[LDA] 5-layer stack of BN in Ab Ca Ab Bc Ca stacking, sites lettered from the bottom, anions in capitals (remark: not checked against measurements): interplanar spacing across the van der Waals gap between layers 1 and 2 from the bottom = 3.224 Å, interplanar spacing across the van der Waals gap between layers 2 and 3 from the bottom = 3.229 Å, interplanar spacing across the van der Waals gap between layers 3 and 4 from the bottom = 3.233 Å, interplanar spacing across the van der Waals gap between layers 4 and 5 from the bottom = 3.228 Å
[r²SCAN+rVV10] 5-layer stack of WSe2 in AbA CaC BcB CbC BaB stacking, sites lettered from the bottom, anions in capitals: interplanar spacing across the van der Waals gap between layers 1 and 2 from the bottom = 3.278 Å, interplanar spacing across the van der Waals gap between layers 2 and 3 from the bottom = 3.271 Å, interplanar spacing across the van der Waals gap between layers 3 and 4 from the bottom = 3.259 Å, interplanar spacing across the van der Waals gap between layers 4 and 5 from the bottom = 3.279 Å
[rev-vdW-DF2] 5-layer stack of WS2 in AbA BcB CaC AcA BaB stacking, sites lettered from the bottom, anions in capitals (remark: not checked against measurements): interplanar spacing across the van der Waals gap between layers 1 and 2 from the bottom = 3.051 Å, interplanar spacing across the van der Waals gap between layers 2 and 3 from the bottom = 3.050 Å, interplanar spacing across the van der Waals gap between layers 3 and 4 from the bottom = 3.055 Å, interplanar spacing across the van der Waals gap between layers 4 and 5 from the bottom = 3.051 Å
[r²SCAN+rVV10] a 5-layer stack of MoS2 in AbA BcB AbA BaB AcA stacking, sites lettered from the bottom, anions in capitals: interplanar spacing across the van der Waals gap between layers 1 and 2 from the bottom = 3.099 Å, interplanar spacing across the van der Waals gap between layers 2 and 3 from the bottom = 3.091 Å, interplanar spacing across the van der Waals gap between layers 3 and 4 from the bottom = 3.111 Å, interplanar spacing across the van der Waals gap between layers 4 and 5 from the bottom = 3.101 Å